- SiMe4 adsorbed on amorphous SiO2 with 4.1 Si-CH3 per nm², coverage 0.69 per nm², intact: ωB97M-V//r2SCAN+rVV10 (remark: not checked against measurements; one small patch, and a learned potential made the glass) adsorbate binding energy Eb (more negative = stronger binding) -0.42 eV
- monoclinic HfO2 (P21/c), interstitial Rh, charge +3, atom: Rh with 6 O at 2.01 to 2.16 Å and 2 Hf at 2.59 Å, part of the defect: r2SCAN meta-GGA ground-state Bader charge of Rh 1.15 e
- a-InGaZnO (In:Ga:Zn = 2:1:2), Zn atom (neighbours O at 1.94, 2.06 and 2.12 Å; H at 1.54 Å; nearest metal Zn at 2.95 Å; 1.54 Å from the defect) at interstitial H (charge -1; as H on metal; nearest metals Zn at 1.5 Å, Zn at 1.9 Å, Zn at 2.3 Å, In at 2.7 Å and Zn at 3.3 Å): HSE06 ΔSCF on r2SCAN geometries (remark: not checked against measurements; a learned potential made the glass; usually not the lowest form at this charge; includes a lasting rearrangement of the glass; without the cell's charged background, about 0.2 eV higher per unit of positive charge) Zn 2p chemical shift in binding energy, referenced to the average of all Zn sites in the defect-free film 0.11 eV
- a-Si3N4 with 4.3 NH2/nm² and 4.3 NH/nm², reaction N-H* + HfCl4 → N-HfCl3* + HCl at a full inhibitor layer of butanoic acid (bound by nPrCOOH + NH2* → C4H7O2* + NH3; 4.3 per nm²), less one molecule per cell,, simulation cell cross-section 1.16 nm²: ωB97M-V//r2SCAN+rVV10 (remark: not checked against measurements; its edge-sharing tetrahedra may be unusually reactive; one patch of a glass that a learned potential made; the slab has a lower form) apparent activation energy relative to the separated reactants 0.13 eV, transition-state energy relative to the adsorbed state 1.80 eV, shift of the transition-state energy by the inhibitor, inhibited less uninhibited surface, each at its best site 1.46 eV, reaction energy to the adsorbed products, relative to the separated reactants -0.61 eV, reaction energy including product desorption, relative to the separated reactants -0.45 eV
- InGaZnO4 with an amorphous structure, O atom (bonded to 2 In and 1 Ga; 2.96 Å from the defect) at an O vacancy holding one H (charge -1; as H on metal; the missing O was bonded to 2 In, 1 Ga and 1 Zn; nearest metals In at 1.6 Å, In at 2.0 Å, Zn at 2.2 Å, Ga at 3.3 Å and Ga at 3.4 Å): LAK on r2SCAN geometries (remark: such values missed their lab check; a learned potential made the glass; metals trap two of the electrons, and in HSE06 such forms are almost never as stable as charge +1) C_Q(¹⁷O) 5.66 MHz
- H-terminated Si(001)-(2×1) except at the reaction site, reaction SiHCl* → Si* + HCl(g) (elimination from an adsorbed fragment; the group's Cl leaves with one of its own H atoms) bridging neighbouring atoms of two dimers in one row (Si and Si), periodic surface cell, 2.36 nm²: r2SCAN+rVV10 (remark: not checked against measurements; the reference surface relaxed to a lower form) reaction energy including product desorption 2.25 eV, reaction energy to the adsorbed products, before desorption 2.04 eV, energy needed to release the adsorbed product into the gas phase 0.21 eV
- bare Ru(0001), N atom (bonded to 2 C, and to Ru of the surface) of intact adsorbed 1,2,4-triazole, coverage 0.99 per nm²: r2SCAN+rVV10 minimum N–C bond length 1.37 Å, longest N–C bond length 1.38 Å, interatomic distance of the N-Ru bond (adsorbate to substrate) 2.14 Å, Δz above the uppermost heavy atom of the adsorbate-free surface 2.2 Å
- a-InGaZnO (In:Ga:Zn = 3:1:1), O atom (bonded to 4 In; 3.34 Å from the defect) at interstitial H (charge -1; as a hydroxyl; nearest metals In at 2.7 Å, In at 2.7 Å, In at 2.9 Å, In at 3.0 Å and Ga at 3.0 Å): HSE06 on r2SCAN geometries (remark: such values missed their lab check; a learned potential made the glass; metals trap two of the electrons, and in HSE06 such forms are almost never as stable as charge +1) C_Q(¹⁷O) -1.98 MHz
- Si44N62H26 model of a-SiN:H with 20% hydrogen content, reaction Si-H + HF → Si-F + H2 of one molecule with one Si-H bond, at one typical bond of length 1.47 Å, where the Si under attack is bound to H at 1.47 Å and three N at 1.72, 1.75 and 1.85 Å, and the departing H to 1 Si: transition-state theory on r2SCAN+rVV10 (remark: not checked against measurements; the glass is a bond-switching model; other bonds change too; no tunnelling or back reaction) pre-exponential factor including the ZPE term at 900 °C (log10 of the value in s⁻¹) 13.6
- TaNI3_ad + H_ad → TaNI2_ad + HI_ad on TaN(10-11) (ε phase, N-terminated): rev-vdW-DF2 (remark: this method puts whole depositions too far uphill) reaction energy relative to isolated adsorbed species, without coadsorbate interactions 1.85 eV
- e + FeF2(CO)2 → F + FeF(CO)2+ + 2e (dissociative ionization, gas phase): B2GP-PLYP-D3(BJ)//ωB97X-D3(BJ) (remark: not checked against measurements) thermodynamic threshold energy at 0 K 12.10 eV
- Al (Fm-3m), Mo-N pair (Mo on Al's site and interstitial N), 108-site supercell: r2SCAN meta-GGA pair separation r(Mo–N) for the most stable structure identified 4.29 Å
- sapphire (aluminium oxide), C-on-O substitution (C_O), net charge +2 e: r2SCAN meta-GGA QTAIM charge of a single O atom 1.9 Å away from the defect centre -1.40 e, QTAIM charge of a single Al atom 1.9 Å away from the defect centre 2.48 e, q_Bader(Al) averaged over 2 atoms 2.0 Å from the defect center 2.49 e, QTAIM charge of a single O atom 2.0 Å away from the defect centre -1.40 e, q_Bader(O) averaged over 2 atoms 2.6 Å from the defect center -1.67 e, QTAIM charge of a single Al atom 2.6 Å away from the defect centre 2.49 e
- 4H-silicon carbide, Be-on-C substitution (Be_C), substitutional site 2a, coordination number 4 with Si ligands, mean bond length at the site 1.89 Å: r2SCAN with HSE06 band edges (remark: the host's gap may be too narrow) (0/1+) level relative to the valence band maximum 1.23 eV, donor ionization energy (0/1+) 1.91 eV, acceptor ionization energy (1−/0) 1.81 eV, (1−/0) level's depth below the conduction band minimum 1.33 eV, (2−/1−) level relative to the valence band maximum 2.41 eV, (2−/1−) level's depth below the conduction band minimum 0.73 eV [lab value: SiC (6H, P63mc): defect level above the valence band = 0.6 eV (for Be, acceptor, one of several levels listed), defect level above the valence band = 600 meV (for Be, 300 to 1000 K, acceptor, second of two levels, Hall data); SiC (phase not stated): defect level above the valence band = 0.42 eV (for Be, acceptor, simplified-model analysis, Hall measurements), defect level above the valence band = 0.42 eV (for Be, Hall mobility, acceptor, one of two levels of double acceptor, simplified analysis, Hall measurements)]
- gaseous CClBr2I⁻, doublet, anion of: dibromochloroiodomethane: ωB97X-D3(BJ) R_C–Cl 1.755 Å, C–Br interatomic distance (central atom to ligand) 1.929 Å, R_C–I 2.756 Å, bromine–carbon–bromine angle 110 degrees, angle subtended at C by Br and Cl 110 degrees, angle subtended at C by Br and I 109 degrees
- reaction CH2CHC* + O* → CHCHC* + OH* on the Rh(111) surface: optB88-vdW//rev-vdW-DF2 (remark: the same calculation in rev-vdW-DF2 missed its lab check) Ea relative to separately adsorbed reactants 1.40 eV